DFT results

PbSn4Se5 (space group I4/mmm), (110) surface, 6.0 Å film
functional: GGA-PBEsol
calculated minimum direct band gap: 0.556 eV

zinc-blende GaP, (110) facet, 21.1 Å film
functional: PBE+D3
calculated minimum direct band gap: 1.731 eV
expt.: bulk GaP (F-43m): smallest direct gap 2.78 eV (298 K, at zone centre)